1. (101)-oriented alpha-cristobalite SiO2 with 4.9 Q3 Si-OH surface sites per nm², band of the Si-O stretch of OH bonded to Hf and Si (one mode per cell) at the reacting site before the step O-HfI3* + H2S → O-HfI2(SH)* + HI (earlier: HfI4 binds at O-H and loses I as HI), simulation cell of 1.6 nm²: r2SCAN+rVV10 (remark: such values missed their lab check in r2SCAN+rVV10; less sure, as it couples to atoms that were held) ν̃_harm 817 cm^-1, harmonic band position after H → D exchange 803 cm^-1
2. Si(100)-(2×1):H with one H bonded to each Si of every dimer, band of the umbrella of CH3 bonded to C (2 modes per cell) at the reacting site after the step Si-H* + Hf(MeCp)2Me(OMe) → Si-Hf(MeCp)2(OMe)* + CH4, simulation cell of 1.2 nm²: r2SCAN+rVV10 (remark: the product may have lower forms) harmonic band position averaged over modes with intensities as weights 1394 cm^-1
3. AlN(10-10), with one OH on each top Al and one H on each top N, band of the N-H stretch of weakly hydrogen-bonded NH bonded to three Al (the lower in wavenumber of 2 such; one mode per cell) at the reacting site after the step O-H* + MoO2Cl2 → O-MoO2Cl* + HCl, 0.9 nm² cell: r2SCAN+rVV10 (remark: the product may have lower forms) ν̃_harm 3339 cm^-1, harmonic band position after H → D exchange 2437 cm^-1
4. hexagonal La2O3, yttrium atom occupying a lanthanum lattice site paired with a silicon atom occupying a lanthanum lattice site, charge +1, C1 but nearly Cs symmetry, local vibrational mode: the 2nd highest of 4: PBEsol at r2SCAN's lattice (remark: its lab check passed, but had no case like this) ν_harm 815 cm^-1
5. β-Si3N4(0001) with surface densities of 6.0 nm⁻² for NH2 and 6.0 nm⁻² for NH, band of the skeletal bend at C bonded to O and Ru (mixed with the skeletal bend at Ru bonded to six C and N; 2 modes per cell) at the reacting site after the step Ru(dmbd)(CO)3 → Ru(dmbd)(CO)2* + CO (dmbd = 2,3-dimethylbutadiene), simulation cell of 1.5 nm²: DFT (PBEsol) (remark: such values missed their lab check in r2SCAN+rVV10; the product may have lower forms; less sure, as it couples to atoms that were held) harmonic band position averaged over modes with intensities as weights 454 cm^-1
6. wurtzite ZnO in P63mc, N on O's site next to a vacancy of Zn, charge +1, C1 symmetry, local vibrational mode: the 2nd highest of 3, in a phonon gap: DFT (r2SCAN) (remark: its lab check passed, but had no case like this; the defect's name may not fit its relaxed structure) ν_harm 342 cm^-1, harmonic wavenumber after ¹⁶O → ¹⁸O isotopic substitution of one oxygen atom 1.24 Å from the defect's nitrogen 341 cm^-1
7. zinc-blende InP, silicon atom occupying an indium lattice site paired with an oxygen atom occupying a phosphorus lattice site, charge +2, Cs symmetry, local vibrational mode: the 4th highest of 7 found about its light atoms: DFT (r2SCAN) (remark: the defect has a further local mode, which wasn't calculated; may lie within the host's longitudinal optical band) ν_harm 360 cm^-1, ¹⁸O-labelled mode wavenumber in the harmonic approximation (label replacing the ¹⁶O of the defect) 358 cm^-1, harmonic frequency with the defect's ²⁸Si replaced by ³⁰Si 357 cm^-1
8. a-InGaZnO4 surface at a coverage of 6.9 OH/nm², band of the O-H stretch of hydrogen-bonded OH bonded to Ga and In (one mode per cell) at the reacting site before the step O-H* + AlMe3 → O-AlMe2* + CH4, simulation cell of 1.2 nm²: rev-vdW-DF2 (remark: such values missed their lab check in r2SCAN+rVV10; one small patch, and a learned potential made the glass) ν̃_harm 3225 cm^-1
9. bare (111)-oriented Ir, band of the rock of CH3 bonded to Si (the highest in wavenumber of 3 such; 3 modes per cell) at the reacting site before the step SiMe3* → SiMe2* + Me* (earlier: SiMe3(NMe2) dissociates at its bond to NMe2), simulation cell of 1.0 nm²: r2SCAN+rVV10 (remark: such values missed their lab check in r2SCAN+rVV10) harmonic band position averaged over modes with intensities as weights 822 cm^-1, harmonic band position after H → D exchange 678 cm^-1
10. MgO(111) with a bridging OH density of 13.1 nm⁻², band of the O-H stretch of hydrogen-bonded OH bonded to three Mg (3 modes per cell) at the reacting site after the step O-H* + HfCl4 → O-HfCl3* + HCl, simulation cell of 0.9 nm²: DFT (PBEsol) (remark: such values missed their lab check in r2SCAN+rVV10; the product may have lower forms) harmonic band position averaged over modes with intensities as weights 3550 cm^-1
11. bare (110)-oriented Mo, band of the antisymmetric C-H stretch of CH3 bonded to C (4 modes per cell) at the reacting site after the step Ru(dmbd)(CO)3 → Ru(dmbd)(CO)2* + CO* (dmbd = 2,3-dimethylbutadiene), simulation cell of 1.1 nm²: DFT (PBEsol) (remark: such values missed their lab check in r2SCAN+rVV10; the product may have lower forms) harmonic band position averaged over modes with intensities as weights 2990 cm^-1
12. diamond-cubic Ge in Fd-3m, P on Ge's site next to Si on Ge's site, at the measured lattice, charge +1, C3v symmetry, local vibrational mode: the highest of 3, shared by the defect's Si and P: hybrid DFT (HSE06) vibrational wavenumber in the harmonic approximation using a cell with 64 sites and a single k point 397 cm^-1
13. bare (110)-oriented W, band of the rock of CH3 bonded to C (mixed with the twist of CH2 bonded to C and S; the higher in wavenumber of 2 such; one mode per cell) at the reacting site after the step EtSH → SEt* + H* (EtSH dissociates at a bond to H), simulation cell of 1.1 nm²: rev-vdW-DF2 (remark: such values missed their lab check in r2SCAN+rVV10; the product may have lower forms) ν̃_harm 1208 cm^-1
14. clean α-Al2O3(0001) surface, gain peak (mostly the umbrella of CH3 bonded to Si; the higher in wavenumber of 2 such) in the infrared difference spectrum (after less before, reacting groups only, field normal to the surface, 20 cm-1 line width) of the step SiMe3Cl → SiMe3* + Cl*, simulation cell of 1.4 nm²: r2SCAN+rVV10 (remark: such values missed their lab check in r2SCAN+rVV10; other bonds also changed, which the equation doesn't show; the product may have lower forms) ν̃_harm 1277 cm^-1
15. GaN(10-10) surface with each top-layer Ga capped by one NH2 and each top-layer N by one H, band of the bend of NH bonded to three Ga (the lower in wavenumber of 2 such; one mode per cell) at the reacting site before the step N-H* + SiMe3(NMe2) → N-SiMe3* + HNMe2, simulation cell of 1.0 nm²: DFT (PBEsol) ν̃_harm 977 cm^-1
16. bare (0001)-oriented Ru, band of the antisymmetric C-H stretch of CH2 bonded to C and Ru (one mode per cell) at the reacting site after the step Pt(MeCp)Me3 → C9H15Pt* + H* (Pt(MeCp)Me3 dissociates at a C-H bond of the ring's methyl), simulation cell of 1.0 nm²: rev-vdW-DF2 (remark: such values missed their lab check in r2SCAN+rVV10; the product may have lower forms) ν̃_harm 3035 cm^-1
17. 4H-SiC in P63mc, Al on Si's site next to a vacancy of C, 4H polytype, charge -2, Cs symmetry, local vibrational mode: the 3rd highest of 3, mostly of atoms other than the defect's Al, in a phonon gap: DFT (r2SCAN) (remark: its lab check passed, but had no case like this) ν_harm 662 cm^-1, wavenumber ν̃ in the harmonic approximation (C-13 rather than C-12 at a site 2.10 Å away from the defect's Al) 649 cm^-1
18. 2H-MoS2 in P63/mmc, F on S's site next to O on S's site, 2H polytype, at the measured lattice, charge 0, Cs symmetry, local vibrational mode: the 3rd highest of 4: RPBE ν_harm 488 cm^-1
19. CuAu-type InGaAs2, hydrogen at an interstitial site paired with a sulfur atom occupying an arsenic lattice site, In and Ga in alternate (001) planes (the real alloy is mostly random), charge 0, Cs symmetry, local vibrational mode: the 2nd highest of 5, a bend or wag of H across its bond to Ga: RPBE at r2SCAN's lattice vibrational wavenumber in the harmonic approximation using a cell with 64 sites and a single k point 749 cm^-1
20. bare (111)-oriented Rh, band of the C-C stretch of CH3 bonded to C (one mode per cell) at the reacting site before the step Et* + H* → C2H6 (earlier: C2H6 dissociates at a bond to H), simulation cell of 1.0 nm²: rev-vdW-DF2 (remark: such values missed their lab check in r2SCAN+rVV10) ν̃_harm 988 cm^-1
21. tetragonal HfSiO4 in I41/amd, No. 141, yttrium atom occupying a hafnium lattice site paired with silicon on the hafnium site, charge -1, Cs symmetry, local vibrational mode: the only one, mostly of atoms other than the defect's Si, in a phonon gap: RPBE at r2SCAN's lattice (remark: its lab check passed, but had no case like this) vibrational wavenumber in the harmonic approximation using a cell with 96 sites and a single k point 708 cm^-1
22. clean 2×1-reconstructed Si0.75Ge0.25(001) surface, gain peak (mostly the Si-H stretch of SiH bonded to three Si) in the infrared difference spectrum (after less before, reacting groups only, field normal to the surface, 20 cm-1 line width) of the step PH3(g) → PH2* + H* (at the two atoms of one dimer (bare Si and bare Si)), simulation cell of 2.4 nm²: r2SCAN+rVV10 (remark: the product may have lower forms) ν̃_harm 2163 cm^-1
23. hydroxylated m-HfO2(-111) with 2.3 terminal and 2.3 bridging OH groups per nm², band of the Hf-F stretch of F bonded to Hf and Mo (3 modes per cell) at the reacting site after the step O-H* + MoF6 → O-MoF5* + HF, simulation cell of 1.3 nm²: rev-vdW-DF2 (remark: such values missed their lab check in r2SCAN+rVV10; other bonds also changed, which the equation doesn't show; the product may have lower forms; less sure, as it couples to atoms that were held) harmonic band position averaged over modes with intensities as weights 454 cm^-1
24. cubic C in Fd-3m, No. 227, hydrogen at an interstitial site paired with a substitutional magnesium dopant, charge 0, Cs symmetry, local vibrational mode: the highest of 2, mainly a stretch of C-H: DFT (r2SCAN) (remark: may depend on the cell's size and k-points; rough, as the stretch pulls hard on its neighbours) ν_harm 3685 cm^-1, harmonic LVM frequency ω after D-for-H substitution at the defect 2680 cm^-1, wavenumber ν̃ in the harmonic approximation (C-13 rather than C-12 at a site 1.04 Å away from the defect's H) 3678 cm^-1